Simulation summary

Calculations on acidic Si-O hydrolysis of Si(OH)₃-OAl(OH)₂(H₂O) (Al silicate cluster) with H₃O⁺(aq) (3 further explicit waters, etchant at 1 mol/L, associative path) with ωB97M-V/C-PCM//B3LYP-D4 (remark: this method missed its lab check; the metal has fewer neighbors than in many solids, so may react far more easily than its film; the metal may hold too few waters; forms with a further bridge, which can be much lower, were left out) yield an activation free energy at 25 °C (largest rise from the reactants or any earlier minimum) of 81.3 kJ/mol and a base-10 logarithm of the per-bond Eyring rate in s⁻¹ at 25 °C and an etchant concentration of 1 mol L⁻¹ of -1.5.
Calculations on NH₃-assisted hydrolysis of the Si–O bond in Si(OH)₃-OH in water (3 further explicit waters, etchant at 1 mol/L, associative path) with ωB97M-V/C-PCM//B3LYP-D4 (remark: this method missed its lab check) yield an activation free energy at 25 °C (largest rise from the reactants or any earlier minimum) of 60.3 kJ/mol and a base-10 logarithm of the per-bond Eyring rate in s⁻¹ at 25 °C and an etchant concentration of 1 mol L⁻¹ of 2.2.
With ωB97M-V/SMD//B3LYP-D4, we obtain for the aqueous oxidation of the Si-C bond of Si(OH)2F-CH2SiH3 (a cluster model of SiC or SiCO) by HO2⁻ (3 further explicit waters, etchant at 1 mol/L, multistep oxidation) (remark: this method missed its lab check; probably too high, as this functional overestimates saddles with a long O-O bond) an activation free energy at 25 °C (largest rise from the reactants or any earlier minimum) of 127.6 kJ/mol, a base-10 logarithm of the per-bond Eyring rate in s⁻¹ at 25 °C and an etchant concentration of 1 mol L⁻¹ of -9.6 and a log_10 of the per-bond second-order Eyring rate constant (M⁻¹ s⁻¹) at 25 °C in the dilute limit of -6.6.
With PBE0-D3(BJ)/SMD//B3LYP-D4, we obtain for the aqueous cleavage of the Si-Si bond of SiH-Si at a corner of a ten-atom cage cut from silicon and capped with H, as on a (111) face (a cluster model of silicon) by HF with H3O⁺ (3 further explicit waters, etchant at 1 mol/L, its parts already together, direct path with no adduct) (remark: this method missed its lab check) an activation free energy at 25 °C (largest rise from the reactants or any earlier minimum) of 161.5 kJ/mol and a log10 of the Eyring rate constant per bond (s⁻¹) at 25 °C and 1 M preassociated etchant of -15.5.
Calculations on the wet-etch step in which aqueous F⁻ breaks the Si-H bond on silicon (modeled as the cluster Si(SiH₃)₃-H) (no further explicit waters, etchant at 1 mol/L, associative path) with DLPNO-CCSD(T)/CBS//B3LYP-D4 plus ωB97M-V/SMD solvation (remark: this method missed its lab check; rough, as its top isn't a saddle; with so few waters the barrier may be far off) yield an activation free energy at 25 °C (largest rise from the reactants or any earlier minimum) of 92.5 kJ/mol and a base-10 logarithm of the per-bond Eyring rate in s⁻¹ at 25 °C and an etchant concentration of 1 mol L⁻¹ of -3.4.
With PBE0-D3(BJ)/SMD//B3LYP-D4, we obtain for the splitting of the Si–Cl bond in Si(SiH₃)₃–Cl (a cluster mimicking Si after halogen-based etching) on reaction with H₃PO₄ under aqueous conditions (3 further explicit waters, etchant at 1 mol/L, associative path) (remark: this method missed its lab check; rough, as its top isn't a saddle) an activation free energy at 25 °C (largest rise from the reactants or any earlier minimum) of 49.1 kJ/mol and a base-10 logarithm of the per-bond Eyring rate in s⁻¹ at 25 °C and an etchant concentration of 1 mol L⁻¹ of 4.2.
Calculations on the aqueous cleavage of the Ge-Si bond of Ge(SiH3)(OH)2-SiH3 (a cluster model of SiGe) by HF (6 further explicit waters, etchant at 1 mol/L, an alternative to the lowest path found, direct path with no adduct) with ωB97M-V/SMD//B3LYP-D4 (remark: this method missed its lab check; ωB97M-V's barriers for Ge and SiGe are far above those from measured etch rates) yield an activation free energy at 25 °C (largest rise from the reactants or any earlier minimum) of 147.1 kJ/mol.
With DLPNO-CCSD(T)/CBS//B3LYP-D4 plus ωB97M-V/SMD solvation, we obtain for the rupture of the Si–N linkage of Si(NH₂)(OH)₂-NH₂, a molecular model of silicon nitride, by HF together with HCl in aqueous medium (3 further explicit waters, etchant at 1 mol/L, its parts already together, a second alternative to the lowest path found, associative path) (remark: this method missed its lab check; ωB97M-V's Si-N barriers are far below those from measured etch rates) an activation free energy at 25 °C (largest rise from the reactants or any earlier minimum) of 51.7 kJ/mol.
Calculations on the aqueous cleavage of the Si-N bond of Si(OSi(OH)3)(OH)2-NHSiH3 (a cluster model of nitride with silica on it) by HF with H3PO4 (3 further explicit waters, etchant at 1 mol/L, its parts already together, associative path) with ωB97M-V/SMD//B3LYP-D4 (remark: this method missed its lab check; ωB97M-V's Si-N barriers are far below those from measured etch rates) yield an activation free energy at 25 °C (largest rise from the reactants or any earlier minimum) of 24.0 kJ/mol and a log10 of the Eyring rate constant per bond (s⁻¹) at 25 °C and 1 M preassociated etchant of 8.6.
Calculations on the aqueous cleavage of the Hf-N bond of HfF3-NH2 (a cluster model of the oxidised surface of a nitride of Hf) by HF2⁻ (3 further explicit waters, etchant at 1 mol/L, a path on which the metal first binds the new group) with DLPNO-CCSD(T)/CBS//B3LYP-D4 plus ωB97M-V/SMD solvation (remark: this method missed its lab check; the metal has fewer neighbors than in many solids, so may react far more easily than its film; the metal may hold too few waters; ωB97M-V's barriers on metals are below measured ones) yield an activation free energy at 25 °C (largest rise from the reactants or any earlier minimum) of 52.8 kJ/mol and a base-10 logarithm of the per-bond Eyring rate in s⁻¹ at 25 °C and an etchant concentration of 1 mol L⁻¹ of 3.5.
With PBE0-D3(BJ)/SMD//B3LYP-D4, we obtain for neutral aqueous hydrolysis of WO₂(OH)–OWO₂OH (a cluster mimicking WO₃) at the W–O bond (no further explicit waters, etchant at 1 mol/L, hydrolysis) (remark: this method missed its lab check; the metal has fewer neighbors than in many solids, so may react far more easily than its film; the metal may hold too few waters; ωB97M-V's barriers on metals are below measured ones; forms with a further bridge, which can be much lower, were left out) an activation free energy at 25 °C (largest rise from the reactants or any earlier minimum) of 25.8 kJ/mol and a common logarithm of the transition-state theory (TST) rate per bond per second in pure water at 25 °C of 8.3.
With ωB97M-V/C-PCM//B3LYP-D4, we obtain for aqueous Sn-O scission with HF as the etching species (Sn(OH)-OSnOH cluster for SnO) (3 further explicit waters, etchant at 1 mol/L, a path on which the metal first binds the new group) (remark: this method missed its lab check; rough, as its top isn't a saddle; the metal has fewer neighbors than in many solids, so may react far more easily than its film; the metal may hold too few waters; ωB97M-V's barriers on metals are below measured ones; forms with a further bridge, which can be much lower, were left out) an activation free energy at 25 °C (largest rise from the reactants or any earlier minimum) of 33.3 kJ/mol and a base-10 logarithm of the per-bond Eyring rate in s⁻¹ at 25 °C and an etchant concentration of 1 mol L⁻¹ of 7.0.
Calculations on F⁻ attack on a GeH₂(SiH₃)-SiH₃ cluster representing SiGe with Ge–Si bond rupture in aqueous medium (4 further explicit waters, etchant at 1 mol/L, direct path with no adduct) with PBE0-D3(BJ)/SMD//B3LYP-D4 (remark: this method missed its lab check; ωB97M-V's barriers for Ge and SiGe are far above those from measured etch rates) yield an activation free energy at 25 °C (largest rise from the reactants or any earlier minimum) of 173.8 kJ/mol and a base-10 logarithm of the per-bond Eyring rate in s⁻¹ at 25 °C and an etchant concentration of 1 mol L⁻¹ of -17.7.
Calculations on F⁻ attack on a Ge(OGeH₃)₂(OH)-OGeH₃ cluster representing GeO₂ with Ge–O bond rupture in aqueous medium (3 further explicit waters, etchant at 1 mol/L, an alternative to the lowest path found, associative path) with ωB97M-V/SMD//B3LYP-D4 (remark: this method missed its lab check) yield an activation free energy at 25 °C (largest rise from the reactants or any earlier minimum) of 76.5 kJ/mol.
With ωB97M-V/SMD//B3LYP-D4, we obtain for water-induced rupture of the Ge–Ge bond in the model germanium cluster GeH₂(OH)-GeH₃ with the aid of NH₃ in aqueous medium (3 further explicit waters, etchant at 1 mol/L, an alternative to the lowest path found, direct path with no adduct) (remark: this method missed its lab check; ωB97M-V's barriers for Ge and SiGe are far above those from measured etch rates) an activation free energy at 25 °C (largest rise from the reactants or any earlier minimum) of 116.9 kJ/mol.
Calculations on W–N bond cleavage in WO₂(OH)-NHWO₂OH (a cluster model of an oxidized tungsten nitride surface) by HCl in aqueous solution (3 further explicit waters, etchant at 1 mol/L, its parts already together, a path on which the metal first binds the new group) with r2SCAN-D4/SMD//B3LYP-D4 (remark: this method missed its lab check; the metal has fewer neighbors than in many solids, so may react far more easily than its film; the metal may hold too few waters; ωB97M-V's barriers on metals are below measured ones; forms with a further bridge, which can be much lower, were left out) yield an activation free energy at 25 °C (largest rise from the reactants or any earlier minimum) of 19.9 kJ/mol and a log10 of the Eyring rate constant per bond (s⁻¹) at 25 °C and 1 M preassociated etchant of 9.3.
Calculations on the aqueous oxidation of the Si-Si bond of Si(OH)3-Si(SiH3)2GeH3 (a cluster model of SiGe) by HO2⁻ (3 further explicit waters, etchant at 1 mol/L, multistep oxidation) with LC-ωPBE-D3(BJ)/SMD//B3LYP-D4 (remark: this method missed its lab check) yield an activation free energy at 25 °C (largest rise from the reactants or any earlier minimum) of 68.4 kJ/mol and a base-10 logarithm of the per-bond Eyring rate in s⁻¹ at 25 °C and an etchant concentration of 1 mol L⁻¹ of 0.8.
With ωB97M-V/SMD//B3LYP-D4, we obtain for the aqueous oxidation of the Si-P bond of Si(OH)3-PH2 (a cluster model of phosphorus-doped silicon) by HO2⁻ (3 further explicit waters, etchant at 1 mol/L, an alternative to the lowest path found, multistep oxidation) (remark: this method missed its lab check) an activation free energy at 25 °C (largest rise from the reactants or any earlier minimum) of 58.8 kJ/mol.
With ωB97M-V/C-PCM//B3LYP-D4, we obtain for aqueous In-As scission with HF as the etching species (In(OH)₂(H₂O)-AsH₂ cluster for InAs) (4 further explicit waters, etchant at 1 mol/L, a path on which the metal first binds the new group) (remark: this method missed its lab check; the metal has fewer neighbors than in many solids, so may react far more easily than its film; the metal may hold too few waters; ωB97M-V's barriers on metals are below measured ones) a maximum Gibbs energy rise from the reactants or any on- or off-path minimum to a later transition state at 25 °C of 106.8 kJ/mol and a base-10 logarithm of the per-bond Eyring rate in s⁻¹ at 25 °C and an etchant concentration of 1 mol L⁻¹ of -5.9.
With DLPNO-CCSD(T)/CBS//B3LYP-D4 plus ωB97M-V/SMD solvation, we obtain for breaking of the Si-Si bond in SiF₃-SiH₂PH₂ by OH⁻ in water (P-doped silicon modelled as a cluster) (3 further explicit waters, etchant at 1 mol/L, associative path) (remark: this method missed its lab check) an activation free energy at 25 °C (largest rise from the reactants or any earlier minimum) of 70.1 kJ/mol and a base-10 logarithm of the per-bond Eyring rate in s⁻¹ at 25 °C and an etchant concentration of 1 mol L⁻¹ of 0.5.
With r2SCAN-D4/SMD//B3LYP-D4, we obtain for the cleavage of the Si–O bond in the cluster model Si(NH₂)₃–OSiH₃ of silicon oxynitride by HF with HCl in water (3 further explicit waters, etchant at 1 mol/L, its parts already together, associative path) (remark: this method missed its lab check; probably overstates the barrier, as another protonated group would leave first) a maximum Gibbs energy rise from the reactants or any on- or off-path minimum to a later transition state at 25 °C of 98.9 kJ/mol and a log10 of the Eyring rate constant per bond (s⁻¹) at 25 °C and 1 M preassociated etchant of -4.5.
Calculations on the Si-N cleavage reaction in the SiN_x wet etch by aqueous HF (model cluster SiF₃-NHSiH₃) (no further explicit waters, etchant at 1 mol/L, associative path) with ωB97M-V/SMD//B3LYP-D4 (remark: this method missed its lab check; ωB97M-V's Si-N barriers are far below those from measured etch rates) yield an activation free energy at 25 °C (largest rise from the reactants or any earlier minimum) of 82.3 kJ/mol, a base-10 logarithm of the per-bond Eyring rate in s⁻¹ at 25 °C and an etchant concentration of 1 mol L⁻¹ of -1.6 and a log_10 of the per-bond second-order Eyring rate constant (M⁻¹ s⁻¹) at 25 °C in the dilute limit of -1.6.
Calculations on aqueous Si-O scission with HF₂⁻ as the etching species (SiF₃-OSiH₃ cluster for SiO₂) (4 further explicit waters, etchant at 1 mol/L, a second alternative to the lowest path found, associative path) with ωB97M-V/C-PCM//B3LYP-D4 (remark: this method missed its lab check; rough, as a constrained structure stands in for a saddle) yield an activation free energy at 25 °C (largest rise from the reactants or any earlier minimum) of 32.2 kJ/mol.
With LC-ωPBE-D3(BJ)/SMD//B3LYP-D4, we obtain for the H₃PO₄-assisted Si(NHSiH₃)₂(NH₂)-NHSiH₃ + H2O reaction (aqueous Si–N cleavage, silicon nitride cluster model) (3 further explicit waters, etchant at 1 mol/L, associative path) (remark: this method missed its lab check; another of the molecules may react from a side branch more easily; ωB97M-V's Si-N barriers are far below those from measured etch rates) an activation free energy at 25 °C (largest rise from the reactants or any earlier minimum) of 35.1 kJ/mol and a base-10 logarithm of the per-bond Eyring rate in s⁻¹ at 25 °C and an etchant concentration of 1 mol L⁻¹ of 6.6.
Calculations on the aqueous cleavage of the Ge-O bond of Ge(OGeH3)2(OH)-OGeH3 (a cluster model of GeO2) by HF (3 further explicit waters, etchant at 1 mol/L, associative path) with r2SCAN-D4/SMD//B3LYP-D4 (remark: this method missed its lab check) yield an activation free energy at 25 °C (largest rise from the reactants or any earlier minimum) of 34.9 kJ/mol and a base-10 logarithm of the per-bond Eyring rate in s⁻¹ at 25 °C and an etchant concentration of 1 mol L⁻¹ of 6.7.
Calculations on the Ge(SiH₃)(OH)₂-H + H₂O₂ reaction (aqueous Ge-H oxidation, cluster model of SiGe) (3 further explicit waters, etchant at 1 mol/L, an alternative to the lowest path found, one-step oxidation) with ωB97M-V/SMD//B3LYP-D4 (remark: this method missed its lab check; probably too high, as this functional overestimates saddles with a long O-O bond; ωB97M-V's barriers for Ge and SiGe are far above those from measured etch rates) yield an activation free energy at 25 °C (largest rise from the reactants or any earlier minimum) of 162.2 kJ/mol.
With LC-ωPBE-D3(BJ)/SMD//B3LYP-D4, we obtain for the aqueous In–N oxidation reaction between Br₂ and the InCl₂(H₂O)–NH₂ molecular cluster model of InN (3 further explicit waters, etchant at 1 mol/L, multistep oxidation) (remark: this method missed its lab check; rough, as its top isn't a saddle; the metal has fewer neighbors than in many solids, so may react far more easily than its film; the metal may hold too few waters; ωB97M-V's barriers on metals are below measured ones) an activation free energy at 25 °C (largest rise from the reactants or any earlier minimum) of 72.5 kJ/mol and a base-10 logarithm of the per-bond Eyring rate in s⁻¹ at 25 °C and an etchant concentration of 1 mol L⁻¹ of 0.1.
Calculations on the aqueous cleavage of the Mo-O bond of MoO2(OH)-OMoO2OH (a cluster model of MoO3) by F⁻ (6 further explicit waters, etchant at 1 mol/L, a path on which the metal first binds the new group) with PBE0-D3(BJ)/SMD//B3LYP-D4 (remark: this method missed its lab check; rough, as its top isn't a saddle; the metal has fewer neighbors than in many solids, so may react far more easily than its film; the metal may hold too few waters; ωB97M-V's barriers on metals are below measured ones; forms with a further bridge, which can be much lower, were left out) yield an activation free energy at 25 °C (largest rise from the reactants or any earlier minimum) of 30.4 kJ/mol and a base-10 logarithm of the per-bond Eyring rate in s⁻¹ at 25 °C and an etchant concentration of 1 mol L⁻¹ of 7.5.
With LC-ωPBE-D3(BJ)/SMD//B3LYP-D4, we obtain for the aqueous oxidation of the Si-Si bond of SiH-Si at a corner of a ten-atom cage cut from silicon and capped with H, as on a (111) face (a cluster model of silicon) by H2SO5 (3 further explicit waters, etchant at 1 mol/L, its parts already together, one-step oxidation) (remark: this method missed its lab check) an activation free energy at 25 °C (largest rise from the reactants or any earlier minimum) of 159.9 kJ/mol and a log10 of the Eyring rate constant per bond (s⁻¹) at 25 °C and 1 M preassociated etchant of -15.2.
Calculations on aqueous Si-O scission with HF as the etching species (SiF₃-OSiH₃ cluster for SiO₂) (1 further explicit water, etchant at 1 mol/L, associative path) with ωB97M-V/SMD//B3LYP-D4 (remark: this method missed its lab check) yield an activation free energy at 25 °C (largest rise from the reactants or any earlier minimum) of 58.4 kJ/mol, a base-10 logarithm of the per-bond Eyring rate in s⁻¹ at 25 °C and an etchant concentration of 1 mol L⁻¹ of 2.6 and a log_10 of the per-bond second-order Eyring rate constant (M⁻¹ s⁻¹) at 25 °C in the dilute limit of 2.6.
Calculations on the aqueous-phase F⁻ attack that cleaves the Si–N bond of the SiN_x model cluster SiF₃-NHSiH₃ (2 further explicit waters, etchant at 1 mol/L, an alternative to the lowest path found, associative path) with r2SCAN-D4/SMD//B3LYP-D4 (remark: this method missed its lab check; ωB97M-V's Si-N barriers are far below those from measured etch rates) yield an activation free energy at 25 °C (largest rise from the reactants or any earlier minimum) of 32.0 kJ/mol.
Calculations on the aqueous cleavage of the Si-C bond of SiF3-CH2OH (a cluster model of a low-k film, as made or after a plasma) by acid hydrolysis with H3O⁺ (3 further explicit waters, etchant at 1 mol/L, associative path) with r2SCAN-D4/SMD//B3LYP-D4 (remark: this method missed its lab check; probably too high, as the hydronium must stay beside the bond) yield an activation free energy at 25 °C (largest rise from the reactants or any earlier minimum) of 145.2 kJ/mol and a base-10 logarithm of the per-bond Eyring rate in s⁻¹ at 25 °C and an etchant concentration of 1 mol L⁻¹ of -12.7.